Simulation summary

At the MS1 level, Cu$_{8}$Sn (space group I4/mmm) shows a formation energy of 0.0 eV/atom. According to LDA, ordered Sr$_{0.5}$Ca$_{0.5}$O (space group P$\bar{3}$m1) (remark: doubtful: it includes the strain energy of another functional's geometry) has a formation energy of -3.1 eV/atom. At the r²SCAN level, TaNi5 (space group F-43m) shows a formation energy of -0.2 eV/atom. At the HSE06 level, Cs2HfO3 (space group Cmce) (remark: doubtful: it includes the strain energy of another functional's geometry) shows a formation energy of -2.5 eV/atom. At the revTPSS level, PdPtTe$_{4}$ (space group Pca2$_{1}$) (remark: doubtful: it includes the strain energy of another functional's geometry) shows a formation energy of -0.3 eV/atom. At the SOGGA level, MnIr$_{2}$Al$_{4}$ (space group R$\bar{3}$m) shows a formation energy of -0.7 eV/atom. According to r²SCAN, Zn$_{3}$Mg$_{3}$Se$_{2}$Te$_{4}$ (space group Cm) (remark: doubtful: it includes the strain energy of another functional's geometry) has a formation energy of -0.9 eV/atom. According to r2SCAN+D3(BJ), Hf2VS2Se4 (space group Cm) (remark: doubtful: it includes the strain energy of another functional's geometry) has a formation energy of -1.4 eV/atom. At the PBEsol level, CaFePdGe$_{2}$ (space group I$\bar{4}$m2) (remark: not the ground state) shows a formation energy of -0.5 eV/atom. At the SevenNet-0 (machine-learned potential) level, BaCoZnAl (space group R3m) shows a formation energy of -0.1 eV/atom. According to PET-OMAD-S (machine-learned potential), Sc$_{4}$AsTeSe$_{3}$ (space group P$\bar{1}$) (P-1 order with 39% unlike pairs) has a formation energy of -1.5 eV/atom. According to BEEF-vdW, Ba2RuHgO6 (space group Fm-3m) has a formation energy of -1.6 eV/atom. According to PET-MAD-S 1.6 (machine-learned potential), ordered Na$_{1.5}$Rb$_{0.5}$KBi (space group P3m1) has a formation energy of -0.4 eV/atom. At the r2SCAN+D3(BJ) level, In$_{4}$Hf$_{3}$PbTe$_{4}$ (space group Pm) shows a formation energy of 0.0 eV/atom. At the PET-OMat-S (machine-learned potential) level, Al$_{3}$NiCu$_{2}$ (space group P4mm) shows a formation energy of -0.3 eV/atom. According to PBEsol, FeCoIn (space group P3m1) has a formation energy of 0.2 eV/atom.